compound & space group & theory & result \\
\hline
Mn1 Ni5 Si1 & P4/mmm & r2SCAN & Mn 3d PDOS per atom integrated over occupied states 5.6; DOS-weighted average of E − E_F over occupied Mn 3d states -2.64 eV; Ni 3d PDOS per atom integrated over occupied states 8.9; DOS-weighted average of E − E_F over occupied Ni 3d states -1.96 eV; Si 3p PDOS per atom integrated over occupied states 3.1; DOS-weighted average of E − E_F over occupied Si 3p states -4.38 eV \\
Ga3 Ni2 Sr3 & C2/m & r2SCAN & orbital-resolved DOS at E_F for Sr 4d (eV⁻¹ per Sr atom) 0.29; orbital-resolved DOS at E_F for Ni 3d (eV⁻¹ per Ni atom) 0.38; orbital-resolved DOS at E_F for Ga 4s (eV⁻¹ per Ga atom) 0.038; orbital-resolved DOS at E_F for Ga 4p (eV⁻¹ per Ga atom) 0.57 \\
C15 ZrMo2 & Fd-3m & r2SCAN & closest Mo–Mo contact distance 2.69 Å; Zr–Mo nearest-neighbor distance 3.15 Å \\
MnFeF5·2H2O & Imma & r²SCAN+U & H quadrupolar coupling constant C_Q (absolute value) 0.262 MHz; highest ν_NQR(H) 0.206 MHz \\
Ag1 Sr6 Zn1 & I4/mmm & r2SCAN & mean Bader effective charge Q_B of Sr 0.59 e; mean Bader effective charge Q_B of Ag -1.80 e; mean Bader effective charge Q_B of Zn -1.75 e \\
Co6 In5 Mn1 & Cmmm & r2SCAN & average QTAIM atomic volume of Mn 12.2 Å3; average QTAIM atomic volume of Co 13.9 Å3; average QTAIM atomic volume of In 16.4 Å3 \\
InIBr4 & C2/c & r²SCAN+rVV10 & In 5s PDOS per atom integrated over occupied states 0.9; occupied In 5s band centre relative to the VBM -6.19 eV; In 5p PDOS per atom integrated over occupied states 1.5; I 5p PDOS per atom integrated over occupied states 4.8; occupied I 5p band centre relative to the VBM -1.24 eV; Br 4p PDOS per atom integrated over occupied states 5.3 \\
Ge2 Pd1 Zr2 & P4/mbm & r2SCAN & mean Bader effective charge Q_B of Zr 1.47 e; mean Bader effective charge Q_B of Pd -0.93 e; mean Bader effective charge Q_B of Ge -1.01 e \\